Simulation summary

cubic diamond (C), S_C, charge +1, spin 1/2, about C3v symmetry, nucleus: C with 3 C at 1.52 to 1.54 Å and 1 S at 1.69 Å, 1.69 Å from the atom with the most spin, mean of 3 alike; DD-PBE0 on HSE06 geometries; isotropic ¹³C hyperfine coupling constant 54.0 MHz; ¹³C anisotropic hyperfine parameter b (A∥ = a + 2b) 5.18 MHz; Voronoi spin population of the atom 0.053 electrons
4H-SiC, Be_Si–As_Si complex, 4H polytype, charge 0, spin 1/2, on the hexagonal site of Si and the quasi-cubic site of Si, about C1 symmetry, nucleus: C with 3 Si at 1.86 Å, with the most spin; r²SCAN on HSE06 geometries (remark: in a test radical the isotropic part was over 25% off the all-electron value); isotropic ¹³C hyperfine coupling constant 106 MHz; ¹³C anisotropic hyperfine parameter b (A∥ = a + 2b) 51.6 MHz